Computed values

The Mn-In pair (MnGa–InGa) in wurtzite GaN (charge 0, spin 2, about Cs symmetry) was studied in PBEsol on HSE06 geometries, where its total spin-up minus spin-down population of the Ga atoms equals 0.15 electrons, its total spin-up minus spin-down population of the In atoms equals 0.01 electrons, its total spin-up minus spin-down population of the Mn atoms equals 3.53 electrons and its total spin-up minus spin-down population of the N atoms equals 0.31 electrons.